Crystal  Symmetry  System  Method  Lattice component of thermal conductivity (κ<sub>l</sub>) [W/m-K]  κ<sub>lat</sub> without phonon-isotope scattering [W/m-K]  Polycrystalline lattice thermal conductivity (100 nm grain size) [W/m-K]  Thermal diffusivity of the lattice [mm²/s]  Isochoric heat capacity Cv [MJ/(m³ K)]  Anharmonic phonon linewidth as a percentage of phonon frequency (weighted by heat capacity)
CaSnO3  R-3  at 600 K  r2SCAN  5.9  5.9  4.1  2.0  2.89  3.3
orthorhombic Al<sub>5</sub>Sb<sub>3</sub>Te<sub>3</sub>  Pmm2, No. 25  at T = 300 K  r2SCAN+rVV10  8.2  8.6  4.7  6.6  1.24  0.47